* Sc3CoCu2 in P4/mmm: PET-OMat-S (machine-learned potential) lowest zone-center optical phonon frequency (negative if imaginary) 91.64 cm⁻¹
* C40 CrSi2 in P6222, -1.5% biaxial strain in the (0001) plane: HSE06 calculated energy gap 1.44 eV [measured: unstrained CrSi2 (P6222): band gap = 0.3 eV (approximate value)]
* sodium lithium copper fluoride (NaLiCuF6) in P-31c, No. 163: N12 density of states N(E) averaged over approximately E_F ± 0.4 eV 0.347 states/eV per atom, spin polarization near E_F 80.37 %, highest spin moment of any atom 0.437 μB
* C6H6S6 in P21/c, at 6 GPa: r²SCAN calculated energy gap 2.39 eV
* Nb2SSeTe2 in P3m1, No. 156: rev-vdW-DF2 formation enthalpy -0.72 eV per atom
* Li2SnSTe2 in P3m1, No. 156: r²SCAN density of states N(E) averaged over approximately E_F ± 0.2 eV 0.401 states/eV per atom
* BaAg2SiO3Se in Cmm2, No. 35: DD-RSH-CAM calculated minimum direct band gap 2.448 eV
* strontium zinc arsenide (Sr2Zn2As3) in C2/m, No. 12, -2.4% biaxial strain in the (001) plane: N12 strain-induced change in total energy 9.832 meV/atom, mean biaxial stress (tension positive) -2.731 GPa
* Hf3Cr2C2N3 in R3m: HSE06 calculated energy gap 0.00 eV
* Rb2SnClBr5 in I4mm: HSE06 V/N 35.2 Å³ per atom
* NbWTi2O8 in C222: r²SCAN formation enthalpy -2.79 eV per atom
* ordered WSe1.25S0.75 in Cm, No. 8: rev-vdW-DF2 calculated minimum direct band gap 1.298 eV
* ε-NbN in P63/mmc, at 1.5 GPa: HSE06 calculated energy gap 0.00 eV [measured: NbN (phase not stated) at ambient pressure: band gap = 0 eV (a metal, no gap)]
* Nb3Mn5Co3Zn in P3m1, -1.5% uniaxial strain along [0001]: PBEsol V/N 12.2 Å³ per atom
* In2CS in I-42d, No. 122: r²SCAN threshold energy for strong absorption (10 per micrometer) 2.544 eV, R at 589 nm 25.91 %, refractive index at 589 nm 3.041, absorption index k at 589 nm 0.295, refractive index at 193 nm 1.880, absorption index k at 193 nm 2.024
* TiPtS2Se2 in P-3m1, No. 164, -1.5% biaxial strain in the (11-20) plane: LDA calculated energy gap 0.00 eV